Calculated properties

[HSE06] Sr5As3Cl [P63/mcm, hexagonal]: calculated band gap = 1.17 eV
[an optimally tuned hybrid with spin-orbit coupling] Zn3MoN4 [Pmn21, orthorhombic]: calculated band gap = 3.22 eV
[r2SCAN+rVV10] Ba2PrInTe5 [Cmc21, orthorhombic] (remark: 4f levels left out): calculated band gap = 0.97 eV
[r2SCAN+rVV10] Mg2ZnO3 [Immm, orthorhombic]: calculated band gap = 3.64 eV
[DD-r2SCANH with spin-orbit coupling] Sr2Cu2ZrS5 [C2/m, monoclinic]: calculated band gap = 0.95 eV
[HSE06] Mg2CdZnS4 [I-42m]: calculated band gap = 3.47 eV
[HSE06] Hf3SiO8 [P-43m, cubic]: calculated band gap = 6.03 eV
[r²SCAN] LaMoO4 [C2/c, monoclinic]: calculated band gap = 0.16 eV
[HSE06] Zn2GaO2N [Cmc21, orthorhombic]: calculated band gap = 2.36 eV
[HSE06] Rb2Mn3O4 [Ibam, orthorhombic]: calculated band gap = 2.38 eV
[HSE06] YCu6O8I [Fm-3m, cubic]: calculated band gap = 0.00 eV
[HSE06] CsPN2 [C2/c]: calculated band gap = 4.71 eV